Computed values

antiperovskite Ca3SnO (Pm-3m), As substituting for Sn, 1 in 8 by r²SCAN -> a-axis lattice constant 4.799 angstrom, average distance from the dopant site to its 12 nearest neighbors 3.391 angstrom, ΔV/V (per-atom volumes) -1.182 %
tetragonal Co1 Ir1 Ti4 (P4/mmm) by HISS -> density of states N(E) averaged over approximately EF ± 0.2 eV 0.423 states/eV per atom, electron spin polarization in an energy window around EF 7.40 %, highest spin moment of any atom 1.664 μ_B